DFT results

Compound; System; Theory; Remark; Result
amorphous In-Zn-O with In:Zn = 2:1; "O atom (bonded to 3 In; 2.67 Å from the defect) at interstitial H (charge -1; as H on metal; nearest metals Zn at 1.7 Å, In at 2.1 Å, In at 2.2 Å, In at 3.0 Å and In at 3.0 Å)"; r2SCAN; "such values missed their lab check; a learned potential made the glass; usually not the lowest form at this charge"; "C_Q(¹⁷O) 4.16 MHz; EFG asymmetry parameter η 0.23"
amorphous Ga-Zn-O with Ga:Zn = 1:1; O atom (bonded to 1 Ga and 2 Zn at 1.83 to 1.98 Å), non-defective cell, melt-quench realization 4; r²SCAN with semicore states; "such values missed their lab check; a learned potential made the glass"; C_Q(¹⁷O) 4.84 MHz
amorphous In-Ga oxide (In:Ga = 1:2); "O atom (bonded to 2 In and 2 Ga; 2.49 Å from the defect) at interstitial H (charge +1; as a hydroxyl; nearest metals Ga at 2.3 Å, In at 2.6 Å, In at 2.6 Å, Ga at 2.7 Å and Ga at 2.7 Å)"; HSE06 on r²SCAN geometries; "such values missed their lab check; a learned potential made the glass"; C_Q(¹⁷O) 1.06 MHz
amorphous Ga2O3; "O atom (bonded to 3 Ga; 3.39 Å from the defect) at an O vacancy with one H 2.3 Å away (charge -1; as H on metal; the missing O was bonded to 3 Ga; the metals nearest to the vacant site are Ga at 1.0 Å, Ga at 1.7 Å, Ga at 3.0 Å, Ga at 3.5 Å and Ga at 3.6 Å)"; HSE06 on r²SCAN geometries; "such values missed their lab check; a learned potential made the glass; metals trap two of the electrons; includes a lasting rearrangement of the glass; the sign means little, as η is near 1"; C_Q(¹⁷O) 6.15 MHz
amorphous In-Zn-O with In:Zn = 1:3; "O atom (bonded to 1 In and 3 Zn; 3.10 Å from the defect) at interstitial H (charge +1; as a hydroxyl; nearest metals Zn at 2.3 Å, Zn at 2.4 Å, Zn at 2.5 Å, Zn at 2.8 Å and In at 3.3 Å)"; HSE06 on r²SCAN geometries; "such values missed their lab check; a learned potential made the glass; includes a lasting rearrangement of the glass"; C_Q(¹⁷O) 2.48 MHz
amorphous InGaZnO4 (cooled at 270 K/ps); "O atom (bonded to 3 Ga; 3.14 Å from the defect) at interstitial H (charge +1; as a hydroxyl; nearest metals Zn at 2.3 Å, Zn at 2.5 Å, Ga at 2.7 Å, Ga at 3.0 Å and In at 3.0 Å)"; r2SCAN; "such values missed their lab check; a learned potential made the glass"; "C_Q(¹⁷O) 5.92 MHz; EFG asymmetry parameter η 0.35"
non-crystalline In–Ga–Zn oxide with [In]:[Ga]:[Zn] = 2:1:3; "O atom (bonded to 2 In and 1 Zn; 2.95 Å from the defect) at an O vacancy (charge +2; the missing O was bonded to 2 In and 1 Zn; nearest metals Zn at 2.3 Å, In at 2.3 Å, In at 2.8 Å, In at 3.1 Å and In at 3.2 Å)"; r2SCAN; "such values missed their lab check; a learned potential made the glass"; "C_Q(¹⁷O) 4.35 MHz; EFG asymmetry parameter η 0.69"
amorphous In-Ga-O with In:Ga = 2:1; "O atom (bonded to 2 In and 1 Ga; to 3 In and 1 Ga without the defect; 1.72 Å from the defect) at interstitial H (charge -1; as a hydroxyl; nearest metals Ga at 2.4 Å, In at 2.6 Å, Ga at 2.8 Å, In at 3.0 Å and In at 3.1 Å)"; LAK on r²SCAN geometries; "such values missed their lab check; a learned potential made the glass; metals trap two of the electrons, and in HSE06 such forms are almost never as stable as charge +1"; C_Q(¹⁷O) 3.21 MHz